First-principles data

- clean (110) facet of W, tricarbonyl(cycloheptatriene)molybdenum adsorbed on a full inhibitor layer of butanethiol (bound by BuSH → C4H9S* + ½ H2; 6.1 per nm²), less one molecule per cell,, surface cell area 1.48 nm²: optB88-vdW//r²SCAN+rVV10 (remark: not checked against measurements; it binds more strongly between the inhibitors; the reference layer relaxed to a lower form) molecular adsorption energy (negative if bound) -0.92 eV